Zr<sub>4</sub>C<sub>3</sub>N [R-3m] by WC => density of states within about 0.2 eV of the Fermi level 0.168 states/eV per atom
Pd2Te2SeS [P3m1], P3m1 order with 12% unlike pairs by PBE+D3(BJ) => energy of formation -0.31 eV/atom
Ba<sub>2</sub>Si [Fm-3m], +1.5% (001) biaxial strain, out-of-plane dimension fixed by CHGNet 0.3.0+D3(BJ) (machine-learned potential) => energy relative to the unstrained cell 4.181 meV/atom, mean in-plane stress, positive in tension 0.996 GPa
Ba<sub>2</sub>LaTaO<sub>6</sub> [C2/m], (001) in-plane biaxial strain of -2% by GGA-PBEsol => volume 15.7 Å³/atom
Cs6OCl4 [R-3c] by GGA-PBEsol => calculated band gap 2.26 eV
SiC [P6<sub>3</sub>mc], (0001) in-plane biaxial strain of +0.5% by GGA-PBEsol => strain normal to the (0001) plane -0.104 %
Mn<sub>2</sub>Fe<sub>2</sub>Co<sub>10</sub>NiPd [I4/mmm], (001) in-plane biaxial strain of +1% by MACE-MPA-0 (machine-learned potential) => energy relative to the unstrained cell 0.823 meV/atom, mean in-plane stress, positive in tension 1.089 GPa
WMoS<sub>2</sub>Se<sub>2</sub> [P-6m2], uniaxial ε_[1-100] = +1%, ε<sub>⊥</sub> = 0 by GFN1-xTB (tight binding) (remark: doubtful: it relaxed to a cell whose proportions differ from the given one's by over 8%) => energy relative to the unstrained cell 0.906 meV/atom, uniaxial stress, positive in tension 1.592 GPa
CdMnTi<sub>2</sub>O<sub>6</sub> [R3] by RPBE => net moment 0.50 μB/atom
LiLaW<sub>2</sub>S<sub>8</sub> [I-4] by RPBE => hole mass (harmonic mean over directions) 1.313 m_e
spinel ZnGa2O4 [Fd-3m] by LDA => volume 10.2 Å³/atom
Sr<sub>2</sub>HfFeO<sub>6</sub> [Fm-3m] by LDA => density of states within about 0.2 eV of the Fermi level 0.329 states/eV per atom, spin polarisation near the Fermi level -100 %, largest spin moment on one atom 1.532 μB
Li3TaTe4 [Pm-3m] by GGA-PBEsol => volume 24.8 Å³/atom
Sr<sub>3</sub>VMnO<sub>8</sub> [R3m] by PET-OMat-S (machine-learned potential) (remark: without LO-TO splitting) => top optical phonon 864 cm-1
Hg5Se4Te [I-4m2], +1% uniaxial strain along [100] by GGA-PBEsol => energy relative to the unstrained cell 0.373 meV/atom, uniaxial stress, positive in tension 0.409 GPa
CoPdNiSi6 [P3m1] by MACE-MPA-0 (machine-learned potential) => shear modulus (Hill average) 43.34 GPa, Young's modulus (Hill average) 119.7 GPa, elastic constant C11 220.4 GPa, elastic constant C12 131.4 GPa, elastic constant C13 142.7 GPa, elastic constant C33 241.8 GPa